[PBE] SnMgO2 (space group P4/nmm): energy relative to the Imma order = -22.50 meV/atom